Compound; Space group; Case; measured; Theory; Remark; Result
Mg3O4Zn; Pm-3m; -4.5% [111] uniaxial strain, lateral dimensions fixed; -; HSE06@PBE; -; calculated band gap 4.27 eV
BaCaO6Ti2; Fm-3m; +1.5% biaxial strain in (111), no Poisson relaxation; -; r²SCAN; doubtful: the result may have an error that comes from the set-up or the analysis; electron effective mass 0.64 m_e
BiSb3SeTe5; Cm; -1% biaxial strain in the (001) plane; -; HSE03; -; calculated smallest direct gap 0.373 eV
AlN; -; uniaxially strained by -4.5% along [11-20]; unstrained AlN (2H, P63mc): band gap = 6.2 eV (direct); HSE06@PBE; -; calculated band gap 5.50 eV
Si5Sn3; Cm; uniaxially strained by -1.2% along [100]; -; LAK; doubtful; density of states within about 0.4 eV of the Fermi level 0.070 states/eV per atom
HfNbTi2O8; Cmm2; -; -; GGA-PBEsol; -; volume 11.2 Å³/atom
MgS2SeZn2; P3m1; -; -; DFT-LDA; -; calculated band gap 1.78 eV
C2SiSn3; P3m1; +2.4% biaxial strain in (0001), no Poisson relaxation; -; r2SCAN+rVV10; -; "mean distance to the nearest neighbour 2.136 Å; shortest distance from C to its first shell of neighbours 1.488 Å; longest distance from C to its first shell of neighbours 1.488 Å"
CoMn3Ni4; Cmmm; ε_biax = -0.8% in the (001) plane; -; GGA-PBE; -; "longest distance from Co to its first shell of neighbours 2.680 Å; strain normal to the (001) plane 0.729 %"
MoS2; -; sheet; -; DFT-LDA; without LO-TO splitting; highest zone-center phonon 478 cm-1
LaGaSc2O6; R3; -2.4% biaxial strain in the (10-10) plane; -; GGA-PBE; doubtful; electron effective mass 3.15 m_e
orthorhombic MgGeN2; Pna21; +2% biaxial strain in the (001) plane; -; PET-OMat-S (machine-learned potential); -; "energy relative to the unstrained cell 9.120 meV/atom; mean in-plane stress, positive in tension 5.855 GPa"
B2 RuSi; -; -; -; PET-OMat-S (machine-learned potential); -; "longitudinal speed of sound in a polycrystal 6.918 km/s; transverse speed of sound in a polycrystal 3.728 km/s; elastic Debye temperature 531.8 K"
SeTeZn2; P3m1; -; -; GGA-PBE; -; "elastic constant C13 26.20 GPa; elastic constant C33 95.90 GPa; elastic constant C44 19.77 GPa; Poisson's ratio (Hill average) 0.290; longitudinal speed of sound in a polycrystal 3.878 km/s; transverse speed of sound in a polycrystal 2.109 km/s"
h-BN; -; ε_biax = -2.4% in the (0001) plane; -; rev-vdW-DF2; -; electron effective mass 0.52 m_e
InSbS3; C2/m; -; -; TPSS; -; electron effective mass 0.37 m_e